Task: estimate the hybrid DFT (HSE06) result for a neutral Ag vacancy (site 1 of 6) in Pt5Ag6 (space group Cm) (33-atom cell).
Answer: D(E) averaged from about 0.4 eV below to about 0.4 eV above E_F 0.366 states/eV per atom

Q: What does r2SCAN+D3(BJ)-ATM give for a neutral vacant Cu site (12-fold site) in rhombohedral Ag₇Cu₃ (space group R3̄m, No. 166) (40 atoms per supercell)?
A: The D(E) averaged from about 0.4 eV below to about 0.4 eV above E_F is 0.270 states/eV per atom.

Task: estimate the DFT (PBEsol) result for SrCa2Zn2 (space group P4/mbm).
Answer: D(E) averaged from about 0.4 eV below to about 0.4 eV above E_F 0.808 states/eV per atom

Task: estimate the DFT (r2SCAN) result for tetragonal Ca₂Pd₉Bi (space group P4/mmm, No. 123).
Answer: D(E) averaged from about 0.4 eV below to about 0.4 eV above E_F 0.597 states/eV per atom

Q: What does mBEEF give for a neutral vacant vanadium site (site 1 of 3) in orthorhombic V₅Cr (space group Cmmm, No. 65) (24 atoms per supercell)?
A: The D(E) averaged from about 0.4 eV below to about 0.4 eV above E_F is 1.396 states/eV per atom.

Q: What does AM05 give for Re substituting for Mo in cubic NbMoCr₄ (space group F4̄3m, No. 216) (1-in-4 replacement)?
A: The D(E) averaged from about 0.4 eV below to about 0.4 eV above E_F is 1.308 states/eV per atom.

Q: What does vdW-DF3-opt2 give for cubic V₃Ga₂N (space group P4₁32, No. 213)?
A: The D(E) averaged from about 0.4 eV below to about 0.4 eV above E_F is 0.647 states/eV per atom.

Task: estimate the DFT (PBEsol) result for Ti substituting for In (11-fold site) in trigonal Pd₂In₃ (space group P3̄m1, No. 164) (16.7% Ti-doped).
Answer: D(E) averaged from about 0.4 eV below to about 0.4 eV above E_F 0.438 states/eV per atom

Task: estimate the HSE06+D3(BJ) result for orthorhombic Mo₃VS₆Se₂ (space group Imm2, No. 44) (remark: doubtful).
Answer: D(E) averaged from about 0.4 eV below to about 0.4 eV above E_F 0.190 states/eV per atom

Q: What does DFT-LDA give for Ca8BiSb5 (space group I-4)?
A: The D(E) averaged from about 0.4 eV below to about 0.4 eV above E_F is 0.618 states/eV per atom.

Task: estimate the DFT (PBEsol) result for a neutral vacant Co site (site 3 of 4) in trigonal Ta₃WCo₈ (space group P3m1, No. 156) (36 atoms per supercell).
Answer: D(E) averaged from about 0.4 eV below to about 0.4 eV above E_F 1.424 states/eV per atom, near-E_F spin polarization -6.40 % and max. atomic spin moment m_s 0.596 μB

Q: What does DFT (r2SCAN) give for Ni substituting for Au in trigonal Au₂Ag₇ (space group P3̄1m, No. 162) (16.7% Ni-doped) (remark: doubtful)?
A: The D(E) averaged from about 0.4 eV below to about 0.4 eV above E_F is 0.282 states/eV per atom.

Task: estimate the DFT-LDA result for monoclinic Ca₃Mg₇Ag₄ (space group C2/m, No. 12).
Answer: D(E) averaged from about 0.4 eV below to about 0.4 eV above E_F 0.533 states/eV per atom

Task: estimate the DFT (r2SCAN) result for orthorhombic Sc₃Hf₂ZrRu₃Ir₃ (space group Imm2, No. 44).
Answer: D(E) averaged from about 0.4 eV below to about 0.4 eV above E_F 0.284 states/eV per atom, shear modulus (VRH average) 95.03 GPa, E_VRH 244.8 GPa, ΔH_mix relative to ScZrRuIr (F4̄3m) and ScHfRuIr (F4̄3m) 0.671 meV/atom, Poisson's ratio (Voigt–Reuss–Hill average) 0.288 and polycrystalline longitudinal sound velocity 5.149 km s⁻¹

Q: What does r2SCAN+rVV10 give for Fe substituting for Al in Pt2CuAl (space group P4/mmm) (1 in 8)?
A: The D(E) averaged from about 0.4 eV below to about 0.4 eV above E_F is 0.253 states/eV per atom, the near-E_F spin polarization is -16.60 %, the total spin magnetic moment of the cell is 4.412 μB and the max. atomic spin moment m_s is 3.549 μB.

Q: What does HSE12s give for triclinic RuPtNi₂Si₈ (space group P1̄, No. 2)?
A: The D(E) averaged from about 0.4 eV below to about 0.4 eV above E_F is 0.188 states/eV per atom.

Q: What does DFT-LDA give for Pt substituting for Fe (next to 4 Al and 4 Fe) in D03 triiron aluminide (16.7% Pt-doped)?
A: The D(E) averaged from about 0.4 eV below to about 0.4 eV above E_F is 0.795 states/eV per atom, the near-E_F spin polarization is -27.04 %, the total spin magnetic moment of the cell is 10.5 μB and the max. atomic spin moment m_s is 2.488 μB.

Q: What does vdW-DF3-opt1 give for SrCaZn2Sn2 (space group C2/m)?
A: The D(E) averaged from about 0.4 eV below to about 0.4 eV above E_F is 0.245 states/eV per atom.

Task: estimate the DFT (r2SCAN) result for Ni substituting for Ir in Mg5IrPd4 (space group P4/mmm) (1 in 4).
Answer: D(E) averaged from about 0.4 eV below to about 0.4 eV above E_F 0.286 states/eV per atom

Q: What does GAM give for a neutral Ti-on-Al antisite defect in rhombohedral Ti₂TaRu₄Al (space group R3m, No. 160) (32 atoms per supercell)?
A: The D(E) averaged from about 0.4 eV below to about 0.4 eV above E_F is 0.225 states/eV per atom.

Task: estimate the optB88-vdW result for W substituting for Mo in ZrNbMo (space group Imma) (8.33% W).
Answer: D(E) averaged from about 0.4 eV below to about 0.4 eV above E_F 1.045 states/eV per atom

Task: estimate the DFT (r2SCAN) result for a neutral vacant Ge site (site 11 of 11) in monoclinic SnGe₁₁ (space group Pm, No. 6) (24 atoms per supercell).
Answer: D(E) averaged from about 0.4 eV below to about 0.4 eV above E_F 0.160 states/eV per atom

Q: What does hybrid DFT (HSE06) give for Sn substituting for Ga in tetragonal SrZn₃Ga (space group I4mm, No. 107) (1-in-5 replacement)?
A: The D(E) averaged from about 0.4 eV below to about 0.4 eV above E_F is 0.365 states/eV per atom.

Task: estimate the DFT (r2SCAN) result for a neutral C interstitial in MnHfAs2 (space group P-3m1) (32-atom cell).
Answer: D(E) averaged from about 0.4 eV below to about 0.4 eV above E_F 0.343 states/eV per atom, near-E_F spin polarization 3.53 % and max. atomic spin moment m_s 4.180 μB

Task: estimate the OFR2 result for Cu substituting for Al in Co2FeAl (space group Fm-3m) (1 in 8).
Answer: D(E) averaged from about 0.4 eV below to about 0.4 eV above E_F 0.410 states/eV per atom, near-E_F spin polarization 9.00 %, total spin magnetic moment of the cell 38.56 μB and max. atomic spin moment m_s 2.714 μB

Q: What does rev-vdW-DF2 give for a neutral vacant Al site in L12 scandium trialuminide (32 atoms per supercell)?
A: The D(E) averaged from about 0.4 eV below to about 0.4 eV above E_F is 0.354 states/eV per atom.

Q: What does DFT (PBEsol) give for a neutral vacant Zr site in rhombohedral HfZrAsP (space group R3m, No. 160) (28 atoms per supercell)?
A: The D(E) averaged from about 0.4 eV below to about 0.4 eV above E_F is 0.339 states/eV per atom.

Task: estimate the DFT (r2SCAN) result for Pb substituting for Ag in Ti3Ag2 (space group I4/mmm) (1 in 18) (remark: doubtful: the cells may differ in a second way, such as a distortion that only some of them made, so their differences needn't come from the stated change).
Answer: D(E) averaged from about 0.4 eV below to about 0.4 eV above E_F 1.013 states/eV per atom

Task: estimate the DFT (PBEsol) result for N substituting for O in hexagonal Sc₃ZnO (space group P6₃/m, No. 176) (1-in-6 replacement).
Answer: D(E) averaged from about 0.4 eV below to about 0.4 eV above E_F 0.817 states/eV per atom

Task: estimate the MS-B86bl result for tetragonal La₂Rh₄Ge₃Si (space group P4̄m2, No. 115).
Answer: D(E) averaged from about 0.4 eV below to about 0.4 eV above E_F 0.585 states/eV per atom

Q: What does SOGGA11 give for tetragonal TaPd₆Al (space group P4/mmm, No. 123)?
A: The D(E) averaged from about 0.4 eV below to about 0.4 eV above E_F is 0.214 states/eV per atom.

Task: estimate the hybrid DFT (HSE06) result for Hf substituting for Eu in tetragonal EuFe₂Si₂ (space group I4/mmm, No. 139) (1-in-5 replacement).
Answer: D(E) averaged from about 0.4 eV below to about 0.4 eV above E_F 0.400 states/eV per atom, near-E_F spin polarization 14.57 %, total spin magnetic moment of the cell 35.46 μB and max. atomic spin moment m_s 6.396 μB